Computed values

Compound	Space group	Case	Theory	Remark	Result
Ga2O3 (amorphous)	-	Ga atom (with a share of the trapped electrons; neighbours O at 1.88, 1.88 and 1.97 Å; nearest metal Ga at 2.45 Å; 3.74 Å from the defect) at interstitial H (charge -1; as a hydroxyl; nearest metals Ga at 2.3 Å, Ga at 2.5 Å, Ga at 2.7 Å, Ga at 2.8 Å and Ga at 3.0 Å)	HSE06 ΔSCF on r2SCAN geometries	not checked against measurements; a learned potential made the glass; metals trap two of the electrons; includes a lasting rearrangement of the glass; without the cell's charged background, about 0.2 eV higher per unit of positive charge	E_B(Ga 2p) − ⟨E_B(Ga 2p, defect-free film)⟩ -0.48 eV
zinc-blende GaSb	F-43m	Si on Sb's site, charge -1, atom: Ga with 1 Si at 2.43 Å and 3 Sb at 2.68 to 2.69 Å, 2.4 Å from the defect	PBEsol ΔSCF on r2SCAN geometries	such values missed their lab check, which had only other elements; one k-point can split like atoms by about 0.3 eV	binding-energy shift of the Ga 2p photoemission peak from its position in the defect-free material -0.37 eV
a-InGaZnO (In:Ga:Zn = 1:3:6)	-	Ga atom (with a share of the trapped electrons; neighbours O at 1.89, 1.93 and 1.94 Å; nearest metal Zn at 2.36 Å; 2.61 Å from the defect) at interstitial H (charge -1; as a hydroxyl; nearest metals Zn at 2.4 Å, Ga at 2.4 Å, Ga at 2.6 Å, Ga at 2.8 Å and Zn at 3.1 Å)	HSE06 ΔSCF on r2SCAN geometries	not checked against measurements; a learned potential made the glass; metals trap two of the electrons, and in HSE06 such forms are almost never as stable as charge +1; without the cell's charged background, about 0.2 eV higher per unit of positive charge	E_B(Ga 2p) − ⟨E_B(Ga 2p, defect-free film)⟩ -0.64 eV
a-InGaZnO (In:Ga:Zn = 3:2:1)	-	Ga atom (neighbours O at 1.82, 1.83 and 1.90 Å; H at 1.57 Å; nearest metal In at 3.19 Å; 1.57 Å from the defect) at an O vacancy holding one H (charge -1; as H on metal; the missing O was bonded to 1 In and 2 Ga; nearest metals Ga at 1.8 Å, In at 2.4 Å, Ga at 2.8 Å, In at 3.4 Å and Ga at 3.5 Å)	r2SCAN ΔSCF	not checked against measurements; a learned potential made the glass; it may ionize in a larger cell; metals trap two of the electrons, and in HSE06 such forms are almost never as stable as charge +1; without the cell's charged background, about 0.2 eV higher per unit of positive charge	E_B(Ga 2p) − ⟨E_B(Ga 2p, defect-free film)⟩ -0.32 eV
amorphous indium-gallium oxide (1:5 In:Ga)	-	metal with a share of the trapped electrons at interstitial H (charge -1; with two electrons trapped on metals)	r2SCAN ΔSCF	not checked against measurements; a learned potential made the glass; without the cell's charged background, about 0.2 eV higher per unit of positive charge; some sites may ionize in a larger cell; some sites aren't minima in HSE06; most sites include a lasting rearrangement of the glass; most sites are probably less stable than at charge +1	site-averaged Ga 2p CLS (35 Ga sites, site BE minus mean Ga BE in the defect-free film) -0.51 eV; ΔE_B(Ga 2p) relative to the Ga average in the defect-free film (minimum of 35 Ga sites) -1.44 eV; highest Ga 2p core-level shift among 35 Ga sites, relative to the mean Ga 2p binding energy of the defect-free film -0.08 eV; mean shift in Ga 2p core-electron binding energy (ΔCEBE) across the 32 sites whose first coordination shell is 3 O, measured from the Ga average in the defect-free film -0.52 eV; mean shift in Ga 2p core-electron binding energy (ΔCEBE) across the 3 sites whose first coordination shell is 4 O, measured from the Ga average in the defect-free film -0.38 eV
SiO2 on polar Al0.25Ga0.75N surfaces	-	Ga atom (bonded to 3 N at 1.91 to 2.00 Å and 1 O at 1.94 Å; bonded to the added O; 1.2 Å into the Al0.25Ga0.75N from the interface at the N face (000-1) of Al0.25Ga0.75N) at an N dangling bond (backed by two Al and one Ga) with O in place of the N (charge 0; 1.0 Å into the Al0.25Ga0.75N from the interface at the N face (000-1) of Al0.25Ga0.75N) in a stack	PBEsol ΔSCF on HSE06 geometries	atoms' shifts narrowly missed their lab check; one small model of the interface	Ga 2p binding energy shift referenced to the average in the interior of defect-free Al0.25Ga0.75N 0.80 eV; initial-state Ga 2p CLS vs. the mean line of the defect-free Al0.25Ga0.75N interior 0.54 eV; Ga 2p CLS, final-state term (zero at the mean line inside defect-free Al0.25Ga0.75N) 0.26 eV
zinc blende GaP	-	N-vacancy pair (N_P–V_Ga), charge -3, atom: Ga with 1 N at 1.91 Å and 3 P at 2.42 Å, 1.9 Å from the defect	r2SCAN ΔSCF	such values missed their lab check, which had only other elements; one k-point can split like atoms by about 0.3 eV	binding-energy shift of the Ga 2p photoemission peak from its position in the defect-free material -0.89 eV; Ga 2p BE shift due to initial-state effects, relative to the perfect lattice -1.06 eV; final-state contribution to the Ga 2p core-level shift relative to the perfect crystal 0.17 eV
amorphous In-Ga-Zn oxide (In:Ga:Zn = 2:1:1)	-	Ga atom (neighbours O at 1.82, 1.88, 1.91 and 1.94 Å; nearest metal Zn at 2.89 Å; 2.55 Å from the defect) at interstitial H (charge +1; as a hydroxyl; nearest metals In at 2.5 Å, In at 2.5 Å, Ga at 2.5 Å, Ga at 2.5 Å and In at 2.9 Å)	r2SCAN ΔSCF	not checked against measurements; a learned potential made the glass; without the cell's charged background, about 0.2 eV higher per unit of positive charge	E_B(Ga 2p) − ⟨E_B(Ga 2p, defect-free film)⟩ 0.78 eV